First-principles data

Formula	Case	Method	Remark	net GPC (Rh, 100 °C) [atoms/nm²]	net GPC (Rh, 200 °C) [atoms/nm²]	net GPC (Rh, 300 °C) [atoms/nm²]	net GPC (Rh, 400 °C) [atoms/nm²]
three-step thermal Rh ALD on Rh(111) (Rh(acac)(COD) → HI → H2)	doses: 10 Pa for 2 s then 100 Pa for 10 s then 100 Pa for 10 s, with 5 s purges, acac: acetylacetonate, cod: 1,5-cyclooctadiene	a mean-field microkinetic model on RPBE//rev-vdW-DF2 (worse than guessing on published processes)	this model missed its lab check; the model has no sink for the precursor's carbon, so any that stays limits growth; no growth of Rh; that may be false, as this functional puts deposition too far uphill	0.00	0.00	0.00	0.00